compound	space group	case	method	remark	result
the L12 Al3Sc(111) / 8.1 Cl atoms per nm² / L12 Al3Sc(111) junction	-	listed from the bottom up, close-packed rows parallel, the two leads twinned	r²SCAN + Landauer transport	this method missed its lab check on sharp joins of pure metals; an idealized interface; a lower structure may exist	area-normalized resistance 17.8 fΩ m²; mean electron reflectivity 90.6 %; area-normalized Landauer conductance 0.05088 ×10¹⁵ S/m²
N-vacancy defect near the interface between Si3N4 and Si(111)	-	2.9 Å into the amorphous Si3N4 from interface 2, at a site bonded to 3 Si	HISS	one site in one model; includes a wider rearrangement of the stack; the same calculation in HSE06 missed its lab check	Hubbard U of the defect level, U_eff, with q = 0 as the middle charge state -2.14 eV
gaseous Mo(allyl)	-	name: (allyl)molybdenum	ωB97M-V//ωB97X-D3(BJ)	-	spin-state splitting E_sextet − E_quartet (no ZPE) 0.32 eV
a free-standing (-111) film of 6 cation layers cut from monoclinic (P21/c) HfO2	-	bare, doped with 1 N for O and 1 F for O per 44 Å² cell, dopants in the middle layers	one-shot HSE06 on r²SCAN+rVV10 orbitals and geometries	not checked against measurements	solution energy (taking up HF and NH3 and giving off H2O) 1.660 eV per N
rutile SnO2	-	interstitial H atom adjacent to a vacant Sn site, charge -2, spin 1/2, about C1 symmetry, nucleus: Sn with 6 O at 2.05 to 2.08 Å, 4.0 Å from the atom with the most spin	PBEsol on HSE06 geometries	the isotropic part lacks core polarization	a_iso(¹¹⁹Sn) 34.5 MHz; axial component b of the tin-119 hyperfine tensor (A∥ = A_iso + 2b) -0.39 MHz
gaseous Si(OH)(OEt)3	-	name: triethoxy(hydroxy)silane	ωB97M-V without VV10//ωB97X-D3(BJ)	not checked against measurements	mean static electronic polarisability 16.7 Å3
outward diffusion of H at the Pd(100) surface	-	1.6 H atoms/nm², from its most stable site up to 2.15 Å deep to that on the surface	BEEF-vdW on rescaled rev-vdW-DF2 geometries	-	overall activation energy (no ZPE) 0.03 eV
hcp-Ru STGB (11-22)[1-100] with C solute	-	one solute atom per 0.95 nm²	r²SCAN	this method missed its lab check	ΔE_seg for the lowest-energy segregation site, bulk Ru interstitial reference (negative = attractive) -0.87 eV
electron-impact ion-pair formation from gas-phase SbCl2Br giving SbCl2⁺ and Br⁻	-	-	ωB97M-V//ωB97X-D3(BJ)	not checked against measurements	Eth (thermochemical, 0 K) 7.79 eV
amorphous InGaZnO4 with 6.9 OH per nm²	-	(dimethylamino)trimethylsilane adsorbed, 1.16 nm² cell, gas at 10 Pa	transition-state theory on ωB97M-V//r²SCAN+rVV10	not checked against measurements; one patch of a glass that a learned potential made; the slab has a lower form	log10 θ_mol,eq (fractional, non-reactive) at 250 °C -6.2
Ti2N	P42/mnm	Sn hopping between interstitial positions	r²SCAN	not checked against measurements	energy barrier for migration parallel to [001] 0.75 eV; Em (3D) 2.21 eV; formation energy of the highest transition state for Sn migration, referenced to bulk Sn 7.04 eV
amorphous In-Ga-Zn oxide (In:Ga:Zn = 1:1:2)	-	O atom (of a hydroxyl; neighbours Zn at 2.03 Å (which has 4 O), Zn at 2.07 Å (4 O), In at 2.27 Å (6 O); H at 0.988 Å; 0.99 Å from the defect) at interstitial H (charge +1; as a hydroxyl; nearest metals Zn at 2.2 Å, Zn at 2.5 Å, Zn at 2.5 Å, In at 2.7 Å and Zn at 3.1 Å)	LAK on r²SCAN geometries	such values missed their lab check; a learned potential made the glass	nuclear quadrupole coupling constant C_Q of ¹⁷O -5.27 MHz; asymmetry parameter η of the electric field gradient tensor 0.23
InF3(01-12)	-	reaction InI2* + F* → In vacancy + InFI2(g) at a top In atom (originally bonded to 6 F), 1.17 nm² cell	RPBE//r²SCAN+rVV10	not checked against measurements; a state may be metastable	energy cost of releasing the etch product from the surface into the gas phase 1.67 eV
a-Si3N4 with 4.3 NH2/nm² and 4.3 NH/nm²	-	reaction N-H* + MoO2Cl2 → N-MoO2Cl* + HCl at a full inhibitor layer of butyltrihydroxysilane (bound by Si(nBu)(OH)3 + NH2* → SiC4H11O3* + NH3; 3.4 per nm²), less one molecule per cell,, 1.16 nm² cell, gas at 10 Pa	transition-state theory on ωB97M-V//r²SCAN+rVV10	not checked against measurements; an unconfirmed saddle; its edge-sharing tetrahedra may be unusually reactive; one patch of a glass that a learned potential made; the reference layer relaxed to a lower form; the separated products may be too high; the slab has a lower form; with estimated vibrations	log10 of the net rate per site in s⁻¹ at 250 °C, for this reaction in the absence of competing ones 2.6; log10 of the net rate per site in s⁻¹ at 400 °C, for this reaction in the absence of competing ones 2.4; log10 of the net rate per site in s⁻¹ at 550 °C, for this reaction in the absence of competing ones 2.3
Cl atom elimination upon electron attachment to isolated BCl(OH2) yielding B(OH2)⁻ as fragments held weakly together	-	-	r²SCAN-D4//ωB97X-D3(BJ)	not checked against measurements	Eth (thermochemical, 0 K) -0.62 eV
Ga- and F-doped o-ZrO2 (Pca2₁), Ga on 12.5% of cation sites and F on 6.25% of anion sites	-	stress-free, one quasi-random Zr28Ga4O60F4 cell, uniform polarization reversal through the tetragonal structure	GGA-PBEsol	not checked against measurements	polarization switching barrier 37.8 meV per formula unit; energy difference between the reversed and initial states at fixed dopant positions 36.5 meV per formula unit; Ps along c (ΔP/2) 37.8 μC/cm²
gaseous GaMe2(OEt)	-	name: ethoxodimethylgallium	PBE0-D3(BJ)//ωB97X-D3(BJ)	not checked against measurements; the ion is at best metastable	EA_adiab 0.05 eV; first VDE of the corresponding monoanion 0.97 eV
a free-standing (101) film of 8 cation layers cut from polar orthorhombic (Pca21) Hf0.5Zr0.5O2	-	polar axis c, Hf and Zr in alternate planes, with 1 × (NH2⁻ added on the positive face and H⁺ added on the negative face) per 37 Å² cell	HSE06 on r²SCAN+rVV10 geometries	not checked against measurements	surface formation energy (mean of both faces, relative to the crystal and free NH3 at 0 K) 1.33 J/m²; energy measured from the monoclinic (P21/c) bulk and a reservoir of free NH3 at 0 K 448.2 meV per cation; E_rel of the parent crystal (reference: bulk monoclinic P21/c) 66.5 meV per cation; E_ads per charge pair put on the faces of the bare film by taking up NH3 (negative if favourable) -2.143 eV
initially clean Cu(111) after adsorption of 1.5 F atoms per nm²	-	removal of one surface atom as CuF(g), 0.66 nm² cell	rev-vdW-DF2//r²SCAN+rVV10	not checked against measurements; an upper bound	ΔE_rem (minimum over sites found, any ligands supplied by the surface) 3.92 eV
hydroxylated (-111) face of monoclinic-phase ZrO2 bearing 4.5 bridging OH groups per square nanometer	-	N atom (in C9H17N2Zr; bonded to 2 C and Zr, and to Zr of the surface; one of 2 alike) of the adsorbed product of the step O-H* + ZrCp(NMe2)3 → O-Zr(C5H5)(NMe2)2* + HNMe2, coverage 0.75 per nm²	r²SCAN ΔSCF on r²SCAN+rVV10 geometries	not checked against measurements; the product may have lower forms	N 1s core-level shift relative to N bonded to 2 C and Zr in gas-phase ZrCp(NMe2)3 -0.31 eV; initial-state part of the N 1s shift (relative to N bonded to 2 C and Zr in gaseous ZrCp(NMe2)3) 0.74 eV; final-state (screening) part of the N 1s shift (relative to N bonded to 2 C and Zr in gaseous ZrCp(NMe2)3) -1.05 eV
the gas-phase insertion HfF4 + SiH2 → Hf(SiH2F)F3	-	-	transition-state theory with Eckart tunneling on CCSD(T)//ωB97X-D3(BJ)	the same calculation in ωB97M-V missed its lab check on rates; in ωB97M-V at 300 °C it's limited by collisions, so only an upper bound; overstated, as the saddle lies below the reactants; may be far slower at low pressure; its basis overbinds saddles with such heavy atoms, so the barrier is probably too low	log10(k∞/cm³ molecule⁻¹ s⁻¹) at 100 °C -9.4; log10(k∞/cm³ molecule⁻¹ s⁻¹) at 200 °C -9.3; log10(k∞/cm³ molecule⁻¹ s⁻¹) at 300 °C -9.3; log10(k∞/cm³ molecule⁻¹ s⁻¹) at 400 °C -9.2
amorphous In-Ga-Zn oxide (In:Ga:Zn = 2:2:1)	-	O atom (bonded to 2 In, 1 Ga and 1 Zn; 3.26 Å from the defect) at interstitial H (charge -1; as a hydroxyl; nearest metals Zn at 2.5 Å, Ga at 2.5 Å, In at 2.8 Å, Zn at 2.8 Å and In at 3.0 Å)	r²SCAN	not checked against measurements; a learned potential made the glass; metals trap two of the electrons, and in HSE06 such forms are almost never as stable as charge +1; without the cell's charged background, about 0.2 eV higher per unit of positive charge; with the core hole its sign may differ	initial-state ΔBE(O 1s) vs. the O mean in the defect-free film -0.47 eV; O 1s BE shift (initial state only, same atom, defective minus pristine) -0.34 eV
W-substituted InGaZnO4 (R3m, 25% of the In sublattice, 3.1×10²¹ cm⁻³)	-	crystal with Ga and Zn in separate layers, periodic array of neutral dopants, at the undoped r2SCAN lattice, no spin-orbit coupling	TASK on r²SCAN geometries	not checked against measurements; dopant states pin the Fermi level, so the carrier count is an estimate	doping-induced valence band edge shift (aligned at the host cores) -0.032 eV; fraction of spectral weight preserved at the valence band edge 98 %; projection of the VBM state onto W 0.1 %; spin splitting at the top of the valence band (E_minority − E_majority) 0.005 eV; ΔE_CBM (doped minus undoped, host cores aligned) 0.285 eV; spectral weight retained by the conduction band edge 60 %
reaction Rh(C2H4)2(acac)(g) + 3 Zn(C2H5)2(g) → Rh(s) + 3 Zn(g) + 19/2 C2H4(g) + 2 CO(g) + 7/2 H2(g)	-	acac: acetylacetonate	ωB97M(2) with measured sublimation enthalpies	the same calculation in ωB97M-V missed its lab check	ΔH_rxn(298 K) 8.87 eV
bare W(110) versus amorphous TiO2 with 4.1 OH per nm²	-	initial uptake of tetrakis(dimethylamido)hafnium after the inhibitor butanal (100 Pa; a layer with a one-molecule gap in each cell wherever it stays), precursor at 10 Pa	transition-state theory on r²SCAN+rVV10 (no better than guessing on published processes)	this method missed its lab check on sticking probabilities; first steps on ideal surfaces, not a film's selectivity; one patch of a glass that a learned potential made; the limits are for a further step that takes 1 s or no time; this approach missed its lab check on selectivity; uptake on TiO2 is rough; uptake on W(110) may be too high	lower limit of log_10[R_uptake(W(110))/R_uptake(TiO2)] at 150 °C -4.1; lower limit of log_10[R_uptake(W(110))/R_uptake(TiO2)] at 250 °C -5.4; lower limit of log_10[R_uptake(W(110))/R_uptake(TiO2)] at 350 °C -6.2; upper limit of log10 of the uptake rate on W(110) over that on TiO2 at 150 °C -1.2; upper limit of log10 of the uptake rate on W(110) over that on TiO2 at 250 °C -3.0; upper limit of log10 of the uptake rate on W(110) over that on TiO2 at 350 °C -4.3
Pca2₁ ZrO2 with Sc on 6.25% and V on 6.25% of the cation sites	-	stress-free, one quasi-random Zr28Sc2V2O64 cell, single domain, axis 1 the long one and 3 along the polarization as counted from fluorite	LDA	not checked against measurements	elastic stiffness constant C11 311 GPa; elastic stiffness constant C22 354 GPa; elastic stiffness constant C33 350 GPa; elastic stiffness constant C23 113 GPa; elastic stiffness constant C13 92 GPa; elastic stiffness constant C12 117 GPa
gaseous HfCl2	-	name: hafnium dichloride	r²SCAN-D4//ωB97X-D3(BJ)	-	singlet–triplet electronic energy gap (ET − ES) 0.20 eV
aq. HO2⁻ oxidation of Si(SiH3)2(OH)-SiH3 (Si-Si bond, Si cluster model)	-	2 further explicit waters, etchant at 1 mol/L, multistep oxidation	PBE0-D3(BJ)/SMD//B3LYP-D4	this method missed its lab check; the change with temperature is unreliable	log₁₀(k_TST/s⁻¹) per bond (80 °C, [etchant] = 1 M) 7.8
wurtzite GaN	P63mc	O on N's site, in the growth that favours it most, with chemical potentials relative to the elements of -3.37 eV for O and -1.13 eV for N	r²SCAN with HSE06 band edges	not checked against measurements	ΔEf(q = +1) with the Fermi energy at the VBM -1.86 eV; formation energy with the Fermi level at midgap -0.25 eV
(100)-oriented Si0.5Ge0.5 with a 2×1 surface whose dimer atoms each carry one Cl	-	etch step (*Ge)SiCl3 → *GeCl + SiCl2(g) (SiCl2 leaving; once the site has reacted with 2 HCl), at the Si that starts bonded to Cl at 2.03, Cl at 2.03, Cl at 2.04 and Ge at 2.43 Å, whose 2.03 Å bond breaks, whose 2.43 Å bond breaks, 1.22 nm² cell	r²SCAN+rVV10	includes the strain of a crowded layer; one random arrangement of the alloy	Ge-Cl distance at the transition state (a bond that the reaction forms) 2.60 Å; scissile Si–Cl bond length in the transition structure 2.29 Å; scissile Si–Ge bond length in the transition structure 3.18 Å
Cl on O's site in amorphous In-Ga oxide (In:Ga = 1:1)	-	mean over sites	HSE	a learned potential made the glass; not checked against measurements	reaction energy Er for occupying the vacant O site from ½Cl2 (charge state going from +2 to +1, electron chemical potential at the CBM, negative if downhill) -1.80 eV
CH3I(ads) on Mo(110)	-	-	rev-vdW-DF2	-	nearest surface Mo distance from adsorbate I 2.80 Å; length of the longest C-H bond within the adsorbed species 1.10 Å; C–I bond distance in the adsorbate 2.25 Å